Computed values

Crystal & Case & Theory & Remark & Fermi contact term for ¹¹⁵In [MHz] & Smallest-magnitude principal value of the ¹¹⁵In hyperfine tensor [MHz] & Intermediate-magnitude principal value of the ¹¹⁵In hyperfine tensor [MHz] & Largest-magnitude principal value of the ¹¹⁵In hyperfine tensor [MHz] \\
\hline
amorphous 5:1:6 indium-gallium-zinc oxide & In atom (neighbours O at 2.01, 2.08, 2.19, 2.22 and 2.40 Å; nearest metal In at 3.11 Å; 6.75 Å from the defect) at an O vacancy (charge +1; the missing O was bonded to 2 In and 2 Zn; nearest metals In at 1.7 Å, In at 2.1 Å, Zn at 2.4 Å, Zn at 2.7 Å and Zn at 2.9 Å) & HSE06 on r²SCAN geometries & not checked against measurements; a learned potential made the glass; it may ionize in a larger cell; this method's Ga and In couplings were 30 to 70% too small in two measured radicals; the isotropic part lacks core polarization; this form is never the stable one in HSE06 & 31.9 & 31.4 & 31.6 & 32.6 \\
low-density amorphous InGaZnO$_{4}$ (5.24 g/cm³) & In atom (neighbours O at 2.16, 2.21, 2.30, 2.30 and 2.46 Å; nearest metal Zn at 3.11 Å; 2.21 Å from the defect) with the most spin in its sphere at an O vacancy (charge +1; the missing O was bonded to 1 In and 2 Zn; nearest metals Zn at 2.1 Å, Zn at 2.2 Å, In at 2.2 Å, Zn at 3.5 Å and In at 5.0 Å) & HSE06 on r²SCAN geometries & not checked against measurements; a learned potential made the glass; this method's Ga and In couplings were 30 to 70% too small in two measured radicals; the isotropic part lacks core polarization; this form is never the stable one in HSE06 & 4321 & 4253 & 4258 & 4453 \\
amorphous 10:1:1 indium-gallium-zinc oxide & In atom (neighbours O at 1.97, 2.09, 2.10, 2.23 and 2.33 Å; nearest metal In at 3.13 Å; 2.97 Å from the defect) at interstitial H (charge 0; as H on metal; nearest metals Zn at 1.8 Å, In at 2.4 Å, Ga at 2.7 Å, In at 3.0 Å and Ga at 3.1 Å) & r2SCAN & a learned potential made the glass; this method's Ga and In couplings were 30 to 70% too small in two measured radicals; the isotropic part lacks core polarization; this form is never the stable one in HSE06 & -25.1 & -24.0 & -24.6 & -26.6 \\
amorphous InGaO_x (In/Ga = 1/2) & In atom (neighbours O at 2.07, 2.09, 2.10 and 2.14 Å; H at 1.93 Å; nearest metal Ga at 3.22 Å; 1.93 Å from the defect) at an O vacancy holding one H (charge 0; as H on metal; the missing O was bonded to 2 In and 1 Ga; nearest metals In at 1.8 Å, Ga at 1.9 Å, In at 2.4 Å, Ga at 3.2 Å and Ga at 3.3 Å) & LAK on r²SCAN geometries & not checked against measurements; a learned potential made the glass; it may ionize in a larger cell; the isotropic part lacks core polarization; this form is never the stable one in HSE06 & 974 & 937 & 940 & 1046 \\
amorphous In-Ga-Zn oxide (In:Ga:Zn = 4:2:3) & In atom (neighbours O at 2.08, 2.15, 2.16, 2.22 and 2.25 Å; nearest metal In at 3.00 Å; 2.14 Å from the defect) at an O vacancy (charge +1; the missing O was bonded to 3 In; nearest metals In at 2.1 Å, In at 2.1 Å, In at 2.5 Å, Zn at 2.9 Å and In at 3.3 Å) & HSE06 on r²SCAN geometries & not checked against measurements; a learned potential made the glass; it may ionize in a larger cell; this method's Ga and In couplings were 30 to 70% too small in two measured radicals; the isotropic part lacks core polarization; this form is never the stable one in HSE06 & 1071 & 1028 & 1032 & 1154 \\
amorphous 3:1:2 indium-gallium-zinc oxide & In atom (neighbours O at 2.11, 2.12, 2.16, 2.19, 2.21 and 2.24 Å; nearest metal In at 3.13 Å; 4.6 Å from the defect) at an O vacancy (charge +1; the missing O was bonded to 2 In and 1 Ga; nearest metals Ga at 1.7 Å, In at 2.2 Å, In at 2.4 Å, Ga at 3.2 Å and Zn at 3.4 Å) & LAK on r²SCAN geometries & not checked against measurements; a learned potential made the glass; it may ionize in a larger cell; the isotropic part lacks core polarization; this form is never the stable one in HSE06 & 65.2 & 60.9 & 61.4 & 73.4 \\
amorphous 1:3:2 indium-gallium-zinc oxide & In atom (neighbours O at 2.04, 2.05, 2.09 and 2.09 Å; nearest metal Ga at 2.83 Å; 4.62 Å from the defect) at an O vacancy holding one H (charge 0; as H on metal; the missing O was bonded to 2 Ga and 1 Zn; nearest metals Ga at 1.7 Å, Zn at 2.0 Å, Ga at 2.8 Å, Ga at 3.3 Å and Ga at 3.3 Å) & HSE06 on r²SCAN geometries & not checked against measurements; a learned potential made the glass; it may ionize in a larger cell; this method's Ga and In couplings were 30 to 70% too small in two measured radicals; the isotropic part lacks core polarization; this form is never the stable one in HSE06 & 249 & 233 & 239 & 276 \\
amorphous In-Ga-Zn oxide (In:Ga:Zn = 2:1:2) & In atom (neighbours O at 2.06, 2.16, 2.17, 2.26, 2.32 and 2.55 Å; nearest metal Zn at 3.23 Å; 5.55 Å from the defect) at an O vacancy (charge +1; the missing O was bonded to 1 In, 1 Ga and 1 Zn; nearest metals In at 2.1 Å, Zn at 2.2 Å, Ga at 2.5 Å, Zn at 3.4 Å and Zn at 3.5 Å) & HSE06 on r²SCAN geometries & not checked against measurements; a learned potential made the glass; it may ionize in a larger cell; this method's Ga and In couplings were 30 to 70% too small in two measured radicals; the isotropic part lacks core polarization; this form is never the stable one in HSE06 & 106 & 104 & 104 & 110 \\
amorphous In-Ga-Zn oxide (In:Ga:Zn = 1:1:2) & In atom (neighbours O at 2.06, 2.10, 2.11, 2.17 and 2.17 Å; nearest metal Zn at 3.07 Å; 4.1 Å from the defect) at an O vacancy (charge +1; the missing O was bonded to 3 In and 1 Zn; nearest metals In at 2.0 Å, Zn at 2.0 Å, In at 2.4 Å, In at 2.8 Å and Zn at 3.7 Å) & HSE06 on r²SCAN geometries & not checked against measurements; a learned potential made the glass; this method's Ga and In couplings were 30 to 70% too small in two measured radicals; the isotropic part lacks core polarization; this form is never the stable one in HSE06 & 169 & 165 & 166 & 177 \\
amorphous In-Ga oxide (In:Ga = 2:1) & In atom (neighbours O at 2.06, 2.12, 2.16, 2.19 and 2.20 Å; nearest metal Ga at 2.90 Å; 4.35 Å from the defect) at an O vacancy (charge +1; the missing O was bonded to 2 In and 1 Ga; nearest metals Ga at 1.8 Å, In at 2.2 Å, In at 2.6 Å, In at 3.2 Å and In at 3.4 Å) & r2SCAN & not checked against measurements; a learned potential made the glass; it may ionize in a larger cell; this method's Ga and In couplings were 30 to 70% too small in two measured radicals; the isotropic part lacks core polarization; this form is never the stable one in HSE06 & 144 & 141 & 141 & 149 \\
amorphous In-Ga-Zn oxide (In:Ga:Zn = 1:2:1) & In atom (neighbours O at 2.12, 2.18, 2.20, 2.20, 2.21 and 2.30 Å; nearest metal Zn at 3.11 Å; 6.17 Å from the defect) at an O vacancy holding one H (charge 0; as H on metal; the missing O was bonded to 1 In and 2 Ga; nearest metals Ga at 1.9 Å, In at 2.1 Å, Ga at 2.6 Å, Zn at 2.7 Å and In at 3.3 Å) & r2SCAN & not checked against measurements; a learned potential made the glass; this method's Ga and In couplings were 30 to 70% too small in two measured radicals; the isotropic part lacks core polarization; this form is never the stable one in HSE06 & 52.8 & 50.4 & 50.6 & 57.5 \\
amorphous 5:1:3 indium-gallium-zinc oxide & In atom (neighbours O at 2.11, 2.17, 2.17, 2.18, 2.29 and 2.32 Å; nearest metal Zn at 3.25 Å; 5.1 Å from the defect) at an O vacancy (charge +1; the missing O was bonded to 3 In and 1 Zn; nearest metals In at 1.9 Å, In at 2.1 Å, In at 2.7 Å, Zn at 2.7 Å and In at 3.6 Å) & HSE06 on r²SCAN geometries & not checked against measurements; a learned potential made the glass; it may ionize in a larger cell; this method's Ga and In couplings were 30 to 70% too small in two measured radicals; the isotropic part lacks core polarization; this form is never the stable one in HSE06 & 70.2 & 68.0 & 68.1 & 74.4 \\
amorphous 2:3:1 indium-gallium-zinc oxide & In atom (neighbours O at 2.12, 2.15, 2.17, 2.21 and 2.38 Å; H at 2.08 Å; nearest metal Ga at 2.92 Å; 2.08 Å from the defect) at an O vacancy holding one H (charge 0; as H on metal; the missing O was bonded to 2 In, 1 Ga and 1 Zn; nearest metals In at 1.9 Å, In at 2.0 Å, In at 2.6 Å, In at 2.8 Å and Ga at 3.4 Å) & LAK on r²SCAN geometries & not checked against measurements; a learned potential made the glass; the isotropic part lacks core polarization; this form is never the stable one in HSE06 & 27.5 & 26.7 & 26.9 & 28.9 \\
amorphous 1:4:1 indium-gallium-zinc oxide & In atom (neighbours O at 2.06, 2.11, 2.14, 2.20 and 2.24 Å; nearest metal Zn at 2.94 Å; 4.86 Å from the defect) at an O vacancy (charge +1; the missing O was bonded to 1 In and 2 Ga; nearest metals Ga at 1.5 Å, Ga at 1.8 Å, In at 2.2 Å, Ga at 3.4 Å and In at 3.4 Å) & r2SCAN & not checked against measurements; a learned potential made the glass; this method's Ga and In couplings were 30 to 70% too small in two measured radicals; the isotropic part lacks core polarization; this form is never the stable one in HSE06 & 48.3 & 45.9 & 46.6 & 52.4 \\
amorphous In-Zn oxide (In:Zn = 2:1) & In atom (neighbours O at 2.07, 2.13, 2.15, 2.23 and 2.24 Å; nearest metal Zn at 3.03 Å; 2.29 Å from the defect) at an O vacancy (charge +1; the missing O was bonded to 3 In; nearest metals In at 1.8 Å, In at 2.3 Å, In at 3.4 Å, In at 3.6 Å and In at 3.7 Å) & r2SCAN & not checked against measurements; a learned potential made the glass; it may ionize in a larger cell; this method's Ga and In couplings were 30 to 70% too small in two measured radicals; the isotropic part lacks core polarization; this form is never the stable one in HSE06 & 636 & 603 & 606 & 699 \\